Computed values

Within r2SCAN+SOC, Co2 Pb1 Sn3 (Fmm2) (at 4 GPa) is found to have an average volume per atom of 18.0 Å³ per atom.
Within rMS-RPBEl, In3 Rh2 (P-3m1) (at 16 GPa) is found to have a DOS within ~0.2 eV of E_F of 0.581 states/eV per atom.
Lu1 Na1 O2 (P6_3/mmc) was studied in r2SCAN, where its crystal density equals 7.216 g/cm³, its average distance from each atom to its closest neighbor equals 2.304 angstrom, its unit cell dimension a equals 3.307 angstrom, its unit-cell edge length c equals 11.18 angstrom and its mean Na-site bond distance (CN = 6) equals 2.512 angstrom.
Ba1 Cl1 P1 Sr1 (P3m1) was studied in HSE06, where its calculated min. direct gap equals 2.358 eV.
Within BEEF-vdW, Ni1 V5 (P2/m) (+1.5% biaxial strain in the (001) plane) is found to have a DOS within ~0.2 eV of E_F of 1.329 states/eV per atom, a strain-induced change in total energy of 4.281 meV per atom and a mean biaxial stress (tension positive) of 3.519 GPa.
Au1 Sr2 (Cmce) was studied in HSE06, where its calculated VBM–CBM gap equals 0.00 eV.
Within rigid-ion Morse (force field), Mg1 O2 Zn1 (P3m1) (-2% biaxial strain in the (0001) plane) is found to have a strain-induced change in total energy of 5.081 meV per atom and a mean biaxial stress (tension positive) of -3.580 GPa.
As1 Ba1 Ir1 O6 (P312) was studied in PBEsol, where its c44 equals 35.39 GPa, its largest local spin magnetic moment μ_spin equals 0.885 Bohr magnetons, its polycrystalline Poisson's ratio ν (Hill average) equals 0.324, its aggregate compressional wave velocity V_P equals 5.026 km s⁻¹, its transverse wave speed c_T in a polycrystalline solid equals 2.563 km s⁻¹ and its elastic Debye temperature θ_D equals 352.1 K.
Within HSE06+D3(BJ), Ge2 S1 Se2 Te1 (Cm) is found to have an electron effective mass of 0.40 m_0.
Ir1 Mg1 Pt1 Ti1 (F-43m) was studied in WC, where its average volume per atom equals 15.0 Å³ per atom.
Within PBEsol, Ta2TiC3 (Immm) is found to have a ρ(300 K) of 14.1 μΩ·cm.
Si2 Ti1 W2 Zr1 (P4mm) was studied in r2SCAN-L, where its DOS within ~0.2 eV of E_F equals 0.650 states/eV per atom.